Computed values

reaction Zn(Me-amd)* → Zn* + Me-amd* on Ni(111), Me-amd: N,N'-dimethylacetamidinate by rev-vdW-DF2 => Zn-N bond length in the transition state (breaking bond) 2.45 Å, TS imaginary mode frequency with a frozen slab (absolute value) 68 cm-1, net QTAIM charge on the adsorbate in the transition state -0.32 e, ZPE correction to the forward barrier -0.05 eV
reaction Zn(dmap)* → Zn* + dmap* on Cu(111), dmap: 1-dimethylamino-2-propoxide by rev-vdW-DF2 => Zn-N bond length in the transition state (breaking bond) 3.00 Å, TS imaginary mode frequency with a frozen slab (absolute value) 45 cm-1, net QTAIM charge on the adsorbate in the transition state -0.37 e, ZPE correction to the forward barrier -0.04 eV